DFT results

Within PBE, C3 Li2 N3 Na1 O3 (No. 8) is found to have a shear modulus (Hill average) of 6.77 GPa, a Young's modulus (Hill average) of 18.10 GPa, a highest zone-centre vibration of the computed cell of 2249 cm⁻¹, an energy of mixing from NaNCO and LiNCO in the R3m structure of 5.043 meV/atom, a Poisson's ratio (Hill average) of 0.336 and a longitudinal speed of sound in a polycrystal of 3.912 km/s.